Simulation summary

Calculations on a (101)-oriented Cu₂BeSiSe₄ surface (space group I-42m, no. 121) (a half-occupied layer of Be termination above Se, from the bulk band edges) with HSE06 hybrid DFT yield an E_vac − E_CBM of 4.12 eV.
Calculations on a (10-11)-oriented Ti₂Ru₃As₂ surface (space group R3m, no. 160) (a half-occupied layer of As termination above Ti, from the bulk band edges) with HSE06 hybrid DFT yield an E_vac − E_CBM of 2.86 eV.
With r2SCAN meta-GGA, we obtain for the (10-11) surface of BeO (space group P63/m) (ending in BeO over BeO and BeO, from the bulk band edges) an E_vac − E_CBM of 0.61 eV. Measurements on BeO (P63mc) find an electron affinity of 1.5 eV.
With HSE06 hybrid DFT, we obtain for the (110) surface of BiMg2O2(PO4) (space group Cmcm) (ending in MgO over 2 O, from the bulk band edges) an E_vac − E_CBM of 2.31 eV.
Calculations on a (001)-oriented Cu₂V₂O₇ surface (space group P-1, no. 2) (Cu termination above O, from the bulk band edges) with r2SCAN meta-GGA yield an E_vac − E_CBM of 5.54 eV.
With r2SCAN meta-GGA, we obtain for the (10-11) surface of PbSb2O6-type CaSb2O6 (space group P-31m) (ending in O over O and Sb, from the bulk band edges) an E_vac − E_CBM of 4.37 eV.
Calculations on a (001)-oriented BaP₈ surface (space group P-1, no. 2) (P termination above P and BaP, from the bulk band edges) with HSE06 hybrid DFT yield an E_vac − E_CBM of 3.52 eV.
Calculations on a (101)-oriented RbLiO surface (space group Pnma, no. 62) (2 Rb termination above O, from the bulk band edges) with HSE06 hybrid DFT yield an E_vac − E_CBM of -0.65 eV.
Calculations on a (110)-oriented MgCdSi₂P₄ surface (space group I-4, no. 82) (P termination above CdSi, from the bulk band edges) with HSE06 hybrid DFT yield an E_vac − E_CBM of 3.92 eV.
Calculations on a (10-1)-oriented double perovskite Sr₂NiUO₆ surface (a half-occupied layer of O termination above a half-occupied layer of O and O, from the bulk band edges) with r2SCAN+U yield an E_vac − E_CBM of 3.77 eV.
Calculations on the (101) surface of orthorhombic Sb2Se3 (space group Pnma) (ending in Se over Se, from the bulk band edges) with HSE06 hybrid DFT yield an E_vac − E_CBM of 4.53 eV. Experiment gives Sb2Se3 (Pnma) an electron affinity of 4.15 eV.
With HSE06 hybrid DFT, we obtain for a (11-20)-oriented Ba₂LaRuO₆ surface (space group R-3, no. 148) (a half-occupied layer of O termination above O, from the bulk band edges) an E_vac − E_CBM of 3.54 eV.
With HSE06 hybrid DFT, we obtain for a (311)-oriented cubic K₂TeCl₆ surface (space group Fm-3m, no. 225) (Cl (out of KCl₃) termination above KCl₂ (out of KCl₃) and Te, from the bulk band edges) an E_vac − E_CBM of 3.81 eV.
Calculations on a (110)-oriented SrMoSiO₅ surface (space group C2/c, no. 15) (Sr termination above O, from the bulk band edges) with HSE06 hybrid DFT yield an E_vac − E_CBM of 0.40 eV.
Calculations on a (10-10)-oriented KAuF₆ surface (space group R-3m, no. 166) (F termination above 2 F and KAu, from the bulk band edges) with r2SCAN meta-GGA yield an E_vac − E_CBM of 6.88 eV.
Calculations on a (11-1)-oriented GaS₂ surface (space group P-1, no. 2) (S termination above Ga, from the bulk band edges) with HSE06 hybrid DFT yield an E_vac − E_CBM of 4.58 eV.